DFT results

Li4PbRhO6 [C2, monoclinic] by hybrid DFT (HSE06) → largest absolute integrated magnetization in any Rh atomic sphere 0.59 μB, largest absolute integrated magnetization in any O atomic sphere 0.11 μB
Y2BiFeO7 [Imma, orthorhombic] by hybrid DFT (HSE06) → largest absolute integrated magnetization in any Fe atomic sphere 4.04 μB
NaCo2InF8 [Cmmm] by hybrid DFT (HSE06) → largest absolute integrated magnetization in any Co atomic sphere 2.65 μB
K2PtCl6-type Rb2MoBr6 by hybrid DFT (HSE06) → largest absolute integrated magnetization in any Mo atomic sphere 1.51 μB
Ba3CoO5 [I4/mcm, tetragonal] by hybrid DFT (HSE06) → largest absolute integrated magnetization in any Co atomic sphere 3.05 μB, largest absolute integrated magnetization in any O atomic sphere 0.38 μB
Ra2MgPaO6 [Fm-3m, cubic] by hybrid DFT (HSE06) → largest absolute integrated magnetization in any O atomic sphere 0.17 μB
NaMnInCl6 [P4_2nm, tetragonal] by hybrid DFT (HSE06) → largest absolute integrated magnetization in any Mn atomic sphere 4.50 μB
Ca2MgPtO6 [P21/c] by hybrid DFT (HSE06) → largest absolute integrated magnetization in any Pt atomic sphere 0.65 μB, largest absolute integrated magnetization in any O atomic sphere 0.19 μB